r²SCAN gives zinc-blende BeS [F-43m] a density ρ of 2.36 g cm⁻³ and a cohesive energy per atom of 4.60 eV atom⁻¹. In experiments on BeS (F-43m), the density is 2.36 g/cm³ (ZnS type) and the cohesive energy is 199.7 kcal/mol.
r2SCAN+rVV10 predicts that trigonal Ag3BiSe3 [#162] has a density ρ of 7.61 g cm⁻³, a formation energy with respect to competing phases of 64 meV/atom and a cohesive energy per atom of 3.06 eV atom⁻¹.